{"formula": "Cr at the Σ7 (321)[-111] symmetric tilt grain boundary in bcc Mo", "case": "substituting for Mo 1.8 Å from the boundary plane, one solute atom per 0.93 nm²", "xc": "r²SCAN", "remark": "this method missed its lab check", "impurity segregation energy with respect to the substitutional position in bulk Mo (negative = attractive) [eV]": -0.44}